We ran HSE06 ΔSCF on r²SCAN+rVV10 geometries on a surface Zr atom (bonded to 7 O, and to O of the adsorbate; 1.7 Å below the adsorbate-free surface's top heavy atom) beside intact adsorbed Si(nPr)(OMe)3 on surface-hydroxylated m-ZrO2(-111) (4.5 OH_br/nm²) (coverage 0.75 per nm²) (remark: its lab check passed, but had no case like this; its calibration, in a metal, may not carry over; a bond of the surface opens; less sure for a transition metal in a compound) and found that its Zr 3d5/2 binding energy (referenced to the vacuum level of the adsorbate-free surface, calibrated to one measured line) is 186.47 eV.